Simulation summary

Within rev-vdW-DF2, ZrSnS3Te (Cm) is found to have a density of states within about 0.4 eV of the Fermi energy of 0.185 states/eV per atom.
Hf at the U position in Si3 U1 (Pm-3m, No. 221) (x_Hf = 25%) was studied in r²SCAN+SOC, where its density of states within about 0.4 eV of the Fermi energy equals 0.626 states/eV per atom.